substitutional P on Ti sites at the (113) twin boundary of C54-TiSi2, areal solute density 1/0.72 nm⁻², indices referred to a cell with a < b < c | r2SCAN (remark: not checked against measurements; the solute relaxes over 1 Å off that site) | segregation energy from a substitutional site in bulk TiSi2 (negative if bound) (most stable site) -2.46 eV